Formula	Space group	Case	Theory	Surface formation energy [J m-2]
orthorhombic CsAgTe	Cmcm, #63	(0 1 0) face	r2SCAN+rVV10	0.30
tetragonal CsIr₄Al₃Sb	P4/nmm, #129	(0 0 1) face	r2SCAN+rVV10	0.11
monoclinic NaLaMgTeO₆	P2₁, #4	(0 0 1) face	r2SCAN meta-GGA	0.98
monoclinic TiTa₃Si₂	P2₁/m, #11	(1 0 1) face	r2SCAN meta-GGA	2.57